Calculated properties

With rev-vdW-DF2//r2SCAN+rVV10, we obtain for the reaction O-Cr(C5H5)* + H2O → O-Cr(OH)* + CpH (co-reactant's ligand exchange; following O-H* + CrCp2 → O-Cr(C5H5)* + CpH; the grafted Cr is bonded to one O and one OH of the surface) on α-cristobalite SiO$_2$(101) terminated by 4.9 non-geminal single silanol groups per nm² (1.63 nm² cell) (remark: r2SCAN+rVV10 missed its lab check on barriers; a lower path may exist) an activation barrier (from the adsorbed state) of 1.01 eV, a transition-state energy (relative to the separated reactants) of 0.19 eV, a reverse barrier (from the adsorbed products) of 0.72 eV and an overall barrier (largest rise from any state to a later one, desorption included) of 1.48 eV.

With RPBE//r2SCAN+rVV10, we obtain for the etch step (*Ge)SiI3 + H2O(g) → *GeH + SiI3(OH)(g) (H2O breaking the last Si-Ge back bond) on H-terminated Ge(111) (one H per surface Ge atom) (1.25 nm² cell) (remark: r2SCAN+rVV10 missed its lab check on barriers) an activation barrier (from the adsorbed state) of 1.44 eV, a transition-state energy (relative to the separated reactants) of 1.53 eV, a reverse barrier (from the adsorbed products) of 2.26 eV and an overall barrier (largest rise from any state to a later one, desorption included) of 1.53 eV.

With HSE06-D3(BJ)//r2SCAN+rVV10 with a ωB97M-V cluster correction, we obtain for the reaction N-H* + SiMe2Cl2 → N-SiMe2Cl* + HCl (first ligand exchange) on β-phase Si$_3$N$_4$(0001) at coverages of 6.0 NH$_2$ nm⁻² and 6.0 NH nm⁻² (1.50 nm² cell) (remark: r2SCAN+rVV10 missed its lab check on barriers) an activation barrier (from the adsorbed state) of 0.68 eV and a transition-state energy (relative to the separated reactants) of 0.17 eV.

Calculations on the etch step *In + *PH2 + HBr(g) → *In-Br + PH3(g) (HBr turning PH2 into PH3; once the site has reacted with 2 HBr) on (110)-oriented InP with a clean surface (1.47 nm² cell) with r2SCAN+rVV10 (remark: not checked against measurements; a lower path may exist; the reference surface relaxed to a lower form) yield an activation barrier (from the adsorbed state) of 0.16 eV, a transition-state energy (relative to the separated reactants) of -0.20 eV and a reverse barrier (from the adsorbed products) of 1.64 eV.

Calculations on the etch step (*Si)(*SiH)2Si(OH) + H2O(g) + NH3(g) → (*SiH)2Si(OH)2 + *SiH + NH3(g) (H2O breaking the Si-Si back bond, with NH3 as the proton's relay) on H-terminated Si(110) (one H per surface Si atom) (1.25 nm² cell) with r2SCAN+rVV10 (remark: this method missed its lab check on barriers; a higher saddle may lie on the way; the saddle covers only a later part of the step) yield an activation barrier (from the adsorbed state) of 1.54 eV and a transition-state energy (relative to the separated reactants) of 0.60 eV.